Calculated properties

crystal	symmetry	case	theory	remark	electron effective mass [electron masses]
InTe	P-6m2, hexagonal	two-dimensional (2D) nanosheet, 2 ML	DFT-LDA	-	0.11
MoW2O9	Cmmm	-	PBE+U	doubtful	0.25
H4SnN2F2	C2/m, monoclinic	two-dimensional (2D) nanosheet, 1L nanosheet	vdW-DF-C09	-	0.47
BaSrZr2O6	Fm-3m	-	AM05	-	0.50
La2Y2ScAl3O12	P-4, tetragonal	-	DFT (PBEsol)	-	0.71
Sn3ZnO4	Pmm2, orthorhombic	-	PBE+D3(BJ)	-	0.49
Mg4SnSiO8	F-43m, cubic	-	DFT (PBEsol)	-	0.33
In3P2As	I-4m2, tetragonal	-	PBE+D4	-	0.03
Rb2Pb2Sn2O7	P-3, trigonal	-	DFT (PBEsol)	-	0.83
In2Ga4P2SbAs3	P1, triclinic	-	DFT (PBEsol)	doubtful: the gap is so narrow that the bands may be inverted	0.02
WMoS3Se	Cm, monoclinic	-	GLLB-SC	doubtful	0.71
BaSrCa2Ti4O12	I4/mmm, tetragonal	-	r2SCAN meta-GGA	-	0.61
ZnCdC2O6	R-3, rhombohedral	-	PBE+D3(BJ)	-	0.73
CdMgZn3O5	Cm	-	DFT (PBE)	-	0.16
SnSiS2Se2	P1, triclinic	-	PBEsol+D3	doubtful	0.36
CsRb3Ba4I12	Pm	-	vdW-DF-C09	doubtful: the result may have an error that comes from the set-up or the analysis	0.51
Mg2CdHg2S5	I-4m2, tetragonal	-	DFT-LDA	-	0.13
Bi2Sb4Se6Te3	C2/m, monoclinic	two-dimensional (2D) nanosheet, 2 ML	r²SCAN+D3(BJ)	-	0.11
InGaAlAs3	Imm2, orthorhombic	-	DFT (PBEsol)	-	0.04
SnSSe	Cm, monoclinic	two-dimensional (2D) nanosheet, 1L nanosheet	DFT-LDA	-	0.33
alpha-MoTe2	-	two-dimensional (2D) nanosheet, 1L nanosheet	rev-vdW-DF2	-	0.58
K3NaTa2Nb2O12	P-4m2, tetragonal	-	DFT (PBE)	doubtful	0.41
InSbSeTe2	R3m	sheet, 1 layer	DFT-LDA	-	0.29
Mo4SeS3Te4	-	sheet	DFT (PBEsol)	-	0.74